First-principles data

compound	space group	system	method	result
Cd2Zn4S3Se3	P3m1	-	PET-MAD-S 1.6+D3(BJ) (machine-learned potential)	isotropic shear modulus μ (Hill approximation) 22.94 GPa; aggregate Young's modulus Y (VRH) 61.40 GPa; stiffness matrix element C11 92.24 GPa; stiffness matrix element C12 47.06 GPa; stiffness matrix element C13 43.02 GPa; stiffness matrix element C33 121.9 GPa
FeNi<sub>4</sub>Pd	C2/m	-	MACE-MPA-0 (machine-learned potential)	isotropic shear modulus μ (Hill approximation) 85.32 GPa; aggregate Young's modulus Y (VRH) 222.8 GPa; ν<sub>H</sub> 0.306; longitudinal sound speed in the polycrystalline material 5.752 km s⁻¹; transverse acoustic velocity v<sub>T</sub> in polycrystalline form 3.043 km s⁻¹; Debye temperature from elastic wave velocities 443.2 K
AuScTe<sub>2</sub>	I-42d	-	SevenNet-l3i5 (machine-learned potential)	isotropic shear modulus μ (Hill approximation) 5.88 GPa; aggregate Young's modulus Y (VRH) 16.99 GPa; stiffness matrix element C11 56.31 GPa; stiffness matrix element C12 48.10 GPa; stiffness matrix element C13 47.49 GPa; stiffness matrix element C33 55.07 GPa
SrTlO6I	P312	-	DFT-PBEsol	isotropic shear modulus μ (Hill approximation) 33.90 GPa; aggregate Young's modulus Y (VRH) 89.36 GPa; stiffness matrix element C11 169.5 GPa; stiffness matrix element C12 100.3 GPa; stiffness matrix element C13 47.34 GPa; stiffness matrix element C33 84.24 GPa
NbRbS<sub>3</sub>	Amm2	-	PET-OMAD-S (machine-learned potential)	isotropic shear modulus μ (Hill approximation) 19.33 GPa; aggregate Young's modulus Y (VRH) 50.47 GPa; ν<sub>H</sub> 0.305; longitudinal sound speed in the polycrystalline material 4.218 km s⁻¹; transverse acoustic velocity v<sub>T</sub> in polycrystalline form 2.233 km s⁻¹; Debye temperature from elastic wave velocities 259.4 K
Al2PSb	P3m1	on the lattice of Ga2PSb	DFT-PBEsol	isotropic shear modulus μ (Hill approximation) 33.78 GPa; aggregate Young's modulus Y (VRH) 87.32 GPa; stiffness matrix element C11 119.8 GPa; stiffness matrix element C12 48.49 GPa; stiffness matrix element C13 38.17 GPa
Ni<sub>2</sub>Pd<sub>9</sub>S	P4/mmm	-	MACE-MPA-0 (machine-learned potential)	isotropic shear modulus μ (Hill approximation) 40.27 GPa; aggregate Young's modulus Y (VRH) 110.6 GPa; stiffness matrix element C11 184.0 GPa; stiffness matrix element C12 133.3 GPa; stiffness matrix element C13 125.3 GPa; stiffness matrix element C33 169.9 GPa
O<sub>8</sub>ScTa<sub>2</sub>V	P2	-	SevenNet-l3i5 (machine-learned potential)	isotropic shear modulus μ (Hill approximation) 57.40 GPa; aggregate Young's modulus Y (VRH) 156.3 GPa; ν<sub>H</sub> 0.361; longitudinal sound speed in the polycrystalline material 6.179 km s⁻¹; transverse acoustic velocity v<sub>T</sub> in polycrystalline form 2.879 km s⁻¹; Debye temperature from elastic wave velocities 425.1 K